First-principles data

Compound; Symmetry; System; Method; Remark; Result
monoclinic HfO2; P21/c; S on O's site next to Zr on Hf's site, in its lowest form at each charge; r2SCAN; not checked against measurements; "minimum principal component of the elastic dipole tensor for q = 0 (positive = expansive) -2.3 eV; median of the three elastic dipole tensor eigenvalues for the defect with charge 0 (positive when the crystal tends to expand) 8.7 eV; largest principal value of the elastic dipole tensor in charge state 0 (positive for lattice expansion) 23.8 eV"
hexagonal GaN; -; complex of a beryllium interstitial and iron incorporated on the gallium sublattice, global-minimum configuration found for each charge state; r2SCAN; not checked against measurements; "minimum principal component of the elastic dipole tensor for q = 0 (positive = expansive) 8.9 eV; median of the three elastic dipole tensor eigenvalues for the defect with charge 0 (positive when the crystal tends to expand) 13.1 eV; largest principal value of the elastic dipole tensor in charge state 0 (positive for lattice expansion) 16.8 eV"
zinc-blende GaP; F-43m; Cd on Ga's site next to O on P's site, in its lowest form at each charge; r2SCAN; not checked against measurements; "minimum principal component of the elastic dipole tensor for q = 0 (positive = expansive) -5.5 eV; median of the three elastic dipole tensor eigenvalues for the defect with charge 0 (positive when the crystal tends to expand) -5.5 eV; largest principal value of the elastic dipole tensor in charge state 0 (positive for lattice expansion) -3.1 eV"
diamond cubic Si; Fd3̄m; complex of substitutional tellurium and substitutional tellurium, global-minimum configuration found for each charge state; DD-r²SCAN; -; "minimum principal component of the elastic dipole tensor for q = 0 (positive = expansive) 14.1 eV; median of the three elastic dipole tensor eigenvalues for the defect with charge 0 (positive when the crystal tends to expand) 14.1 eV; largest principal value of the elastic dipole tensor in charge state 0 (positive for lattice expansion) 14.4 eV"
sphalerite ZnTe; -; complex of a zinc-site vacancy and phosphorus incorporated on the tellurium sublattice, global-minimum configuration found for each charge state; DD-r²SCAN; not checked against measurements; "lowest principal value of the defect elastic dipole, q = -1, Fermi energy at the valence-band maximum (expansion positive) -8.2 eV; intermediate principal double-force moment of the defect (elastic dipole, positive = expansive), charge -1, Fermi level at the top of the valence band -3.6 eV; P_max(q = -1, E_F = E_VBM), largest eigenvalue of the elastic dipole tensor (positive = expansion) 0.1 eV"
monoclinic Ga₂O₃; -; complex of a hydrogen interstitial and hafnium incorporated on the gallium sublattice, global-minimum configuration found for each charge state; DD-r²SCAN; "the pair may not be bound; not checked against measurements"; "lowest principal value of the defect elastic dipole, q = +2, Fermi energy at the valence-band maximum (expansion positive) 11.9 eV; intermediate principal double-force moment of the defect (elastic dipole, positive = expansive), charge +2, Fermi level at the top of the valence band 14.2 eV; P_max(q = +2, E_F = E_VBM), largest eigenvalue of the elastic dipole tensor (positive = expansion) 15.7 eV"
4H-SiC; P63mc; Al on Si's site next to vanadium (V, which isn't a vacancy) on Si's site, in its lowest form at each charge; r2SCAN; "the pair may not be bound; not checked against measurements"; "lowest principal value of the defect elastic dipole, q = -2, Fermi energy at the valence-band maximum (expansion positive) 12.9 eV; intermediate principal double-force moment of the defect (elastic dipole, positive = expansive), charge -2, Fermi level at the top of the valence band 13.0 eV; P_max(q = -2, E_F = E_VBM), largest eigenvalue of the elastic dipole tensor (positive = expansion) 16.2 eV"
C; Fd3̄m; complex of a native carbon interstitial and substitutional silicon, global-minimum configuration found for each charge state; DD-r²SCAN; -; "lowest principal value of the defect elastic dipole, q = +1, Fermi energy at the valence-band maximum (expansion positive) 37.3 eV; intermediate principal double-force moment of the defect (elastic dipole, positive = expansive), charge +1, Fermi level at the top of the valence band 47.4 eV; P_max(q = +1, E_F = E_VBM), largest eigenvalue of the elastic dipole tensor (positive = expansion) 83.9 eV"
cubic GaAs; -; complex of a gallium-site vacancy and tin incorporated on the gallium sublattice, global-minimum configuration found for each charge state; r2SCAN; -; "lowest principal value of the defect elastic dipole, q = -2, Fermi energy at the valence-band maximum (expansion positive) -2.8 eV; intermediate principal double-force moment of the defect (elastic dipole, positive = expansive), charge -2, Fermi level at the top of the valence band -2.1 eV; P_max(q = -2, E_F = E_VBM), largest eigenvalue of the elastic dipole tensor (positive = expansion) -1.6 eV"
rutile SnO₂; P4₂/mnm; molybdenum incorporated on the tin sublattice, global-minimum configuration found for each charge state; r2SCAN; not checked against measurements; "lowest principal value of the defect elastic dipole, q = +2, Fermi energy at the valence-band maximum (expansion positive) -10.5 eV; intermediate principal double-force moment of the defect (elastic dipole, positive = expansive), charge +2, Fermi level at the top of the valence band -6.2 eV; P_max(q = +2, E_F = E_VBM), largest eigenvalue of the elastic dipole tensor (positive = expansion) 0.1 eV"
α-Al₂O₃; R3̄c; complex of silicon incorporated on the aluminum sublattice and carbon incorporated on the aluminum sublattice, global-minimum configuration found for each charge state; r2SCAN; "the supercell may bias an open shell's anisotropy; not checked against measurements"; "lowest principal value of the defect elastic dipole, q = +1, Fermi energy at the valence-band maximum (expansion positive) -15.0 eV; intermediate principal double-force moment of the defect (elastic dipole, positive = expansive), charge +1, Fermi level at the top of the valence band -15.0 eV; P_max(q = +1, E_F = E_VBM), largest eigenvalue of the elastic dipole tensor (positive = expansion) 9.2 eV"
Ta; Im-3m; Nb on Ta's site next to a vacancy of Ta, in the lowest form on its migration path; r2SCAN; "a rival form or path lies close; the same calculation in PBEsol missed its lab check"; "algebraically smallest eigenvalue of P_ij, the elastic dipole tensor (positive if the crystal expands) -10.8 eV; intermediate principal elastic dipole component (sign convention: positive = expansive) -10.0 eV; P_1 (elastic dipole principal values ordered P_1 ≥ P_2 ≥ P_3, positive for dilatation of the crystal) -10.0 eV"
BN; F4̄3m; complex of silicon incorporated on the boron sublattice and silicon incorporated on the boron sublattice, global-minimum configuration found for each charge state; DD-r²SCAN; not checked against measurements; "lowest principal value of the defect elastic dipole, q = +1, Fermi energy at the valence-band maximum (expansion positive) 28.1 eV; intermediate principal double-force moment of the defect (elastic dipole, positive = expansive), charge +1, Fermi level at the top of the valence band 37.7 eV; P_max(q = +1, E_F = E_VBM), largest eigenvalue of the elastic dipole tensor (positive = expansion) 39.3 eV"
fcc Au; -; substitutional sulfur; PBEsol; this method missed its lab check; "algebraically smallest eigenvalue of P_ij, the elastic dipole tensor (positive if the crystal expands) 1.4 eV; intermediate principal elastic dipole component (sign convention: positive = expansive) 1.4 eV; P_1 (elastic dipole principal values ordered P_1 ≥ P_2 ≥ P_3, positive for dilatation of the crystal) 1.5 eV"
GaSb-I; -; gallium-site vacancy, global-minimum configuration found for each charge state; DD-r²SCAN; not checked against measurements; "lowest principal value of the defect elastic dipole, q = -2, Fermi energy at the valence-band maximum (expansion positive) -11.6 eV; intermediate principal double-force moment of the defect (elastic dipole, positive = expansive), charge -2, Fermi level at the top of the valence band -5.0 eV; P_max(q = -2, E_F = E_VBM), largest eigenvalue of the elastic dipole tensor (positive = expansion) -5.0 eV"
cubic Y2O3; Ia-3; Zr on Y's site next to interstitial O, in its lowest form at each charge; HSE06; not checked against measurements; "lowest principal value of the defect elastic dipole, q = +1, Fermi energy at the valence-band maximum (expansion positive) -5.6 eV; intermediate principal double-force moment of the defect (elastic dipole, positive = expansive), charge +1, Fermi level at the top of the valence band 1.6 eV; P_max(q = +1, E_F = E_VBM), largest eigenvalue of the elastic dipole tensor (positive = expansion) 5.7 eV"
rhombohedral LaAlO3; R-3c; interstitial Sb, in the lowest form on its migration path; r2SCAN; "rough, as the host's stress is far from linear; a rival form or path lies close; not checked against measurements"; "lowest principal value of the defect elastic dipole, q = +3, Fermi energy at the valence-band maximum (expansion positive) 33.5 eV; intermediate principal double-force moment of the defect (elastic dipole, positive = expansive), charge +3, Fermi level at the top of the valence band 33.9 eV; P_max(q = +3, E_F = E_VBM), largest eigenvalue of the elastic dipole tensor (positive = expansion) 59.4 eV"
zinc-blende InP; F4̄3m; gold interstitial, ground-state configuration along the migration path; HSE06; "a rival form or path lies close; the same calculation in r2SCAN missed its lab check"; "lowest principal value of the defect elastic dipole, q = +1, Fermi energy at the valence-band maximum (expansion positive) 7.8 eV; intermediate principal double-force moment of the defect (elastic dipole, positive = expansive), charge +1, Fermi level at the top of the valence band 8.4 eV; P_max(q = +1, E_F = E_VBM), largest eigenvalue of the elastic dipole tensor (positive = expansion) 8.4 eV"
MgO; Fm-3m; Ga on Mg's site next to interstitial H, in its lowest form at each charge; DD-r²SCAN; not checked against measurements; "minimum principal component of the elastic dipole tensor for q = 0 (positive = expansive) 7.2 eV; median of the three elastic dipole tensor eigenvalues for the defect with charge 0 (positive when the crystal tends to expand) 15.3 eV; largest principal value of the elastic dipole tensor in charge state 0 (positive for lattice expansion) 15.3 eV"
zinc-blende CdTe; -; complex of a hydrogen interstitial and sodium incorporated on the cadmium sublattice, global-minimum configuration found for each charge state; r2SCAN; not checked against measurements; "minimum principal component of the elastic dipole tensor for q = 0 (positive = expansive) -0.7 eV; median of the three elastic dipole tensor eigenvalues for the defect with charge 0 (positive when the crystal tends to expand) 3.2 eV; largest principal value of the elastic dipole tensor in charge state 0 (positive for lattice expansion) 3.2 eV"
diamond-cubic Ge; -; complex of substitutional antimony and substitutional indium, global-minimum configuration found for each charge state; r2SCAN; -; "minimum principal component of the elastic dipole tensor for q = 0 (positive = expansive) 9.4 eV; median of the three elastic dipole tensor eigenvalues for the defect with charge 0 (positive when the crystal tends to expand) 10.6 eV; largest principal value of the elastic dipole tensor in charge state 0 (positive for lattice expansion) 10.6 eV"
m-ZrO₂; -; complex of lanthanum incorporated on the zirconium sublattice and carbon incorporated on the oxygen sublattice, global-minimum configuration found for each charge state; r2SCAN; "the supercell may bias an open shell's anisotropy; not checked against measurements"; "minimum principal component of the elastic dipole tensor for q = 0 (positive = expansive) 15.3 eV; median of the three elastic dipole tensor eigenvalues for the defect with charge 0 (positive when the crystal tends to expand) 22.3 eV; largest principal value of the elastic dipole tensor in charge state 0 (positive for lattice expansion) 30.0 eV"
sphalerite ZnSe; -; complex of a hydrogen interstitial and a zinc-site vacancy, global-minimum configuration found for each charge state; HSE06; not checked against measurements; "lowest principal value of the defect elastic dipole, q = -1, Fermi energy at the valence-band maximum (expansion positive) -3.4 eV; intermediate principal double-force moment of the defect (elastic dipole, positive = expansive), charge -1, Fermi level at the top of the valence band -1.6 eV; P_max(q = -1, E_F = E_VBM), largest eigenvalue of the elastic dipole tensor (positive = expansion) -1.6 eV"
alpha-quartz SiO₂; -; complex of arsenic incorporated on the silicon sublattice and aluminum incorporated on the silicon sublattice, global-minimum configuration found for each charge state; DD-r²SCAN; "the pair may not be bound; not checked against measurements"; "lowest principal value of the defect elastic dipole, q = -2, Fermi energy at the valence-band maximum (expansion positive) -1.6 eV; intermediate principal double-force moment of the defect (elastic dipole, positive = expansive), charge -2, Fermi level at the top of the valence band 3.9 eV; P_max(q = -2, E_F = E_VBM), largest eigenvalue of the elastic dipole tensor (positive = expansion) 16.3 eV"